Simulation summary

1. SiO₂(101) (α-cristobalite, 4.9 single silanols/nm²), band of the antisymmetric Si-O stretch of O bonded to two Si (one mode per cell) at the reacting site before the step O-SiMe3* + HfCl4 → O-HfCl3* + SiMe3Cl (earlier: SiMe3(NMe2) binds at O-H and loses NMe2 as HNMe2), cell area 1.6 nm²: rev-vdW-DF2 mean length of the stretching bonds 1.640 Å
2. amorphous InGaZnO₄ surface with 6.9 OH groups per nm², band of the Hf-O stretch of O bonded to Hf and two Zn (mixed with the symmetric Zn-O stretch of O bonded to Hf and two Zn; one mode per cell) at the reacting site before the step O-H* + O-HfCl3* → (O)2HfCl2* + HCl (earlier: HfCl4 binds at O-H and loses Cl as HCl), cell area 1.2 nm²: rev-vdW-DF2 (remark: one small patch, and a learned potential made the glass) mean length of the stretching bonds 1.935 Å
3. β-Si₃N₄(0001) functionalized with NH₂ at 6.0/nm² and NH at 6.0/nm², band of the less bonded N-H stretch of hydrogen-bonded NH2 bonded to Hf and Si (one mode per cell) at the reacting site after the step N-H* + HfI4 → N-HfI3* + HI, cell area 1.5 nm²: GGA-PBEsol (remark: the product may have lower forms) mean length of the stretching bonds 1.034 Å
4. bare Ru(0001), band of the Ru-F stretch of F bonded to Ru and W (mixed with the skeletal bend at W bonded to five F and three Ru; one mode per cell) at the reacting site after the step WF6 → WF5* + F*, 1.0 nm² cell: r²SCAN+rVV10 (remark: the product may have lower forms) mean length of the stretching bonds 2.255 Å, Cartesian force constant between the bond's two atoms (along the bond) 2.2 eV/Å², share of the named motion in the band 71 %